Simulation summary

compound	space group	functional	result
Sr8Mg	I4/mmm	r²SCAN	plasma energy 2.01 eV; root-mean-square Fermi velocity 3.32 ×10⁵ m/s; resistivity–mean free path product (ρλ) 43.8 ×10⁻¹⁶ Ω m²; minimum unscreened plasma frequency 1.92 eV; maximum Drude plasma frequency 2.18 eV; resistivity × MFP along the best axis 41.5 ×10⁻¹⁶ Ω m²
PuPdGa	P63/mmc	r²SCAN	plasma energy 1.81 eV; root-mean-square Fermi velocity 2.26 ×10⁵ m/s; resistivity–mean free path product (ρλ) 38.5 ×10⁻¹⁶ Ω m²; minimum unscreened plasma frequency 1.73 eV; maximum Drude plasma frequency 1.96 eV; resistivity × MFP along the best axis 36.2 ×10⁻¹⁶ Ω m²
Ti₄BN₂	Cmcm, no. 63	r²SCAN	plasma energy 2.85 eV; root-mean-square Fermi velocity 3.12 ×10⁵ m/s; resistivity–mean free path product (ρλ) 20.5 ×10⁻¹⁶ Ω m²; minimum unscreened plasma frequency 2.52 eV; maximum Drude plasma frequency 3.29 eV; resistivity × MFP along the best axis 14.8 ×10⁻¹⁶ Ω m²
YScTeSe	R3m, no. 160	r²SCAN	plasma energy 1.00 eV; root-mean-square Fermi velocity 2.93 ×10⁵ m/s; resistivity–mean free path product (ρλ) 150 ×10⁻¹⁶ Ω m²; minimum unscreened plasma frequency 0.86 eV; maximum Drude plasma frequency 1.07 eV; resistivity × MFP along the best axis 134 ×10⁻¹⁶ Ω m²
Y6Ge3TeSe2	C2/m	r2SCAN+rVV10	plasma energy 1.91 eV; root-mean-square Fermi velocity 5.45 ×10⁵ m/s; resistivity–mean free path product (ρλ) 76.4 ×10⁻¹⁶ Ω m²; minimum unscreened plasma frequency 1.74 eV; maximum Drude plasma frequency 2.02 eV; resistivity × MFP along the best axis 69.0 ×10⁻¹⁶ Ω m²
Ru₂PtGa₃	Cmmm, no. 65	r²SCAN	plasma energy 4.97 eV; root-mean-square Fermi velocity 7.98 ×10⁵ m/s; resistivity–mean free path product (ρλ) 16.4 ×10⁻¹⁶ Ω m²; minimum unscreened plasma frequency 4.37 eV; maximum Drude plasma frequency 5.55 eV; resistivity × MFP along the best axis 13.4 ×10⁻¹⁶ Ω m²
Y₈Si₅As	I4̄, no. 82	r²SCAN	plasma energy 1.60 eV; root-mean-square Fermi velocity 1.70 ×10⁵ m/s; resistivity–mean free path product (ρλ) 35.4 ×10⁻¹⁶ Ω m²; minimum unscreened plasma frequency 1.55 eV; maximum Drude plasma frequency 1.70 eV; resistivity × MFP along the best axis 32.2 ×10⁻¹⁶ Ω m²
V₆MnSi	Pm3̄, no. 200	r²SCAN	plasma energy 3.03 eV; root-mean-square Fermi velocity 2.61 ×10⁵ m/s; resistivity–mean free path product (ρλ) 14.9 ×10⁻¹⁶ Ω m²; transport spin polarization P_t 25 %
Tl₂ZnV₃F₁₂	C2/m, no. 12	r2SCAN+U	plasma energy 0.69 eV; root-mean-square Fermi velocity 1.53 ×10⁵ m/s; resistivity–mean free path product (ρλ) 166 ×10⁻¹⁶ Ω m²; minimum unscreened plasma frequency 0.04 eV; maximum Drude plasma frequency 1.20 eV; resistivity × MFP along the best axis 55.7 ×10⁻¹⁶ Ω m²
AgCuCr₄Se₈	F4̄3m, no. 216	r²SCAN	plasma energy 2.10 eV; root-mean-square Fermi velocity 3.01 ×10⁵ m/s; resistivity–mean free path product (ρλ) 37.1 ×10⁻¹⁶ Ω m²; transport spin polarization P_t 12 %
La₈RuAg₂	C2/m, no. 12	r²SCAN	plasma energy 2.39 eV; root-mean-square Fermi velocity 2.57 ×10⁵ m/s; resistivity–mean free path product (ρλ) 24.1 ×10⁻¹⁶ Ω m²; minimum unscreened plasma frequency 1.96 eV; maximum Drude plasma frequency 2.59 eV; resistivity × MFP along the best axis 20.5 ×10⁻¹⁶ Ω m²
Ho₆FeSb₂	P6̄2m, no. 189	r2SCAN+rVV10	plasma energy 2.05 eV; root-mean-square Fermi velocity 2.30 ×10⁵ m/s; resistivity–mean free path product (ρλ) 29.7 ×10⁻¹⁶ Ω m²; minimum unscreened plasma frequency 1.87 eV; maximum Drude plasma frequency 2.36 eV; resistivity × MFP along the best axis 22.6 ×10⁻¹⁶ Ω m²